NaAu (Fd-3m), on the lattice of NaIn; PET-OMat-S (machine-learned potential) (remark: without LO-TO splitting); top zone-centre optical mode 133 1/cm
VCoAsO₆ (Cc); SevenNet-l3i5 (machine-learned potential) (remark: without LO-TO splitting); top zone-centre optical mode 917 1/cm
AlScIn₂O₄ (P-3m1); DFT-r2SCAN (remark: without LO-TO splitting); top zone-centre optical mode 644 1/cm
AlIrRuTi (P4mm); DFT-r2SCAN (remark: without LO-TO splitting); top zone-centre optical mode 413 1/cm
B1-MoN (Fm-3m); optB88-vdW (remark: without LO-TO splitting); top zone-centre optical mode 95 1/cm
Al₄PAs₃ (Pmm2); GFN1-xTB (tight binding) (remark: without LO-TO splitting); top zone-centre optical mode 404 1/cm
Pt3Cu (Pmmm), at 5 GPa; DFT-PBE (remark: without LO-TO splitting); top zone-centre optical mode 202 1/cm
ScGaO₃ (P3m1); DFT-PBEsol (remark: without LO-TO splitting); top zone-centre optical mode 550 1/cm
GaSbSeTe₂, two-dimensional crystal, in the unit cell of InSbSeTe₂; MACE-MPA-0 (machine-learned potential) (remark: without LO-TO splitting); top zone-centre optical mode 177 1/cm
HfSnO4 (Cmmm), at 7.5 GPa; DFT-PBEsol (remark: without LO-TO splitting); top zone-centre optical mode 803 1/cm
Ga₃InSb₄ (P3m1); PET-OMat-S (machine-learned potential) (remark: without LO-TO splitting); top zone-centre optical mode 202 1/cm
SnIn₃Au₂ (R3m); PET-OMAD-S (machine-learned potential) (remark: without LO-TO splitting); top zone-centre optical mode 131 1/cm